Computed values

r²SCAN+rVV10 gives a free-standing (100) slab of antipolar orthorhombic (Pbca) ZrO2 with 6 cation layers (indexing cell: 10.1 × 5.3 × 5.1 Å, supercell: 2×1, surfaces: bare) (remark: not checked against measurements) a mean bond distance from surface O to its 2 nearest-neighbor cations of 1.99 Å, an average Bader charge of surface O_2c of -1.24 e, a mean bond distance from surface O to its 4 nearest-neighbor cations of 2.25 Å and an average Bader charge of surface O_4c of -1.37 e. r²SCAN+rVV10 gives a polar o-phase (Pca21) HfO2 (100) film with 6 layers of metal ions and vacuum on both sides (polar axis [001], H2O-covered surfaces (2 H2O/25 Å² each)) (remark: not checked against measurements) a mean bond distance from surface O to its 2 nearest-neighbor cations of 2.01 Å, an average Bader charge of surface O_2c of -1.27 e, a mean bond distance from surface O to its 3 nearest-neighbor cations of 2.12 Å, an average Bader charge of surface O_3c of -1.33 e, a mean d(M–OH) for surface OH bonded to 2 cations of 2.19 Å and an avg. OH Bader charge (at the surface, bound to 2 cations) of -0.70 e. r²SCAN+rVV10 gives a substrate-free GeO2 film (tetragonal rutile, P42/mnm) with (001) orientation and 13 layers of cations (pristine surface) (remark: not checked against measurements) a mean bond distance from surface O to its 2 nearest-neighbor cations of 1.88 Å and an average Bader charge of surface O_2c of -1.17 e. r²SCAN+rVV10 predicts that a free-standing (111) film of 2 cation layers cut from polar orthorhombic (Pca21) Hf0.5Zr0.5O2 (polar axis c, Hf and Zr in alternate planes, with 1 × (OH⁻ added on the positive face and H⁺ added on the negative face) per 45 Å² cell) (remark: not checked against measurements) has an average bond length d_avg of O coordinated to 2 metal atoms at the surface with negative polarization charge of 2.00 Å, an average Bader charge of O bonded to 2 cations at the negative polar face of -1.27 e, an average bond length d_avg of O coordinated to 3 metal atoms at the surface with negative polarization charge of 2.15 Å, an average Bader charge of O bonded to 3 cations at the negative polar face of -1.34 e, an average bond length d_avg of O coordinated to 4 metal atoms at the surface with negative polarization charge of 2.18 Å and an average Bader charge of O bonded to 4 cations at the negative polar face of -1.33 e. r²SCAN+rVV10 predicts that a freestanding (10-10)-oriented α-Al2O3 (corundum structure, R-3c) film 12 cation layers thick (indexed with a = 4.8 Å, b = 4.8 Å, c = 13.0 Å, no adsorbates) (remark: not checked against measurements) has a mean bond distance from surface O to its 2 nearest-neighbor cations of 1.76 Å, an average Bader charge of surface O_2c of -1.63 e, a mean bond distance from surface O to its 3 nearest-neighbor cations of 1.88 Å and an average Bader charge of surface O_3c of -1.66 e. r²SCAN+rVV10 gives a free-standing slab model of the anatase (I41/amd) TiO2 (101) surface containing 4 cation layers ((2×1) surface cell of 39 Å², 4 H2O adsorbed per side) (remark: not checked against measurements) a mean bond distance from surface O to its 2 nearest-neighbor cations of 1.88 Å, an average Bader charge of surface O_2c of -1.15 e, a mean bond distance from surface O to its 3 nearest-neighbor cations of 1.96 Å, an average Bader charge of surface O_3c of -1.19 e, a mean Bader charge on H2O at the surface with no bonds to cations of 0.01 e and an average bond length d_avg between surface H2O and its 1 coordinating cation of 2.17 Å.